Computed values

hexagonal NbHf₃C₂Si₂ (space group P6̄m2, #187) / GGA-PBEsol / E_form -0.80 eV atom⁻¹
Zn2SbTi3O8 (space group R-3m) / GGA-PBEsol / E_form -2.16 eV atom⁻¹
monoclinic AsFI₂ (space group Cm, #8) / r²SCAN+D3(BJ) / E_form -1.01 eV atom⁻¹
monoclinic Ni₂W (space group C2/m, #12) / r²SCAN+rVV10 / E_form 0.06 eV atom⁻¹
cubic TaO₂ (space group Fm3̄m, #225) / HSE (remark: doubtful: it includes the strain energy of another functional's geometry) / E_form -2.28 eV atom⁻¹
orthorhombic ZrSiC₂ (space group Pmc2₁, #26) / MS1 (remark: doubtful: it includes the strain energy of another functional's geometry) / E_form -0.12 eV atom⁻¹
NaSrFe2F7 (space group Imma) / PBE+U / E_form -3.12 eV atom⁻¹
orthorhombic In₃N₂P (space group Cmc2₁, #36) / r²SCAN / E_form -0.14 eV atom⁻¹